Computed values

- TiNbFe4 in P-3m1: r²SCAN mean atomic volume 13.5 A^3/atom
- trigonal Au$_2$BaKSb$_2$ in P$\bar{3}$m1, #164: r²SCAN mean atomic volume 31.9 A^3/atom